Simulation summary

GGA-PBEsol run on a-SiO2 terminated by OH at an areal density of 4.1 nm⁻², band of the bend of OH bonded to Si (mixed with the motion of the slab's own bonds; the higher in wavenumber of 2 such; one mode per cell) at the reacting site before the step O-H* + Si(nPr)Cl3 → O-Si(nPr)Cl2* + HCl, cell area 1.5 nm² (remark: not checked against measurements; one small patch, and a learned potential made the glass; less sure, as it couples to atoms that were held) finished: IR band intensity per simulation cell (electric field along the surface normal) = 76 km/mol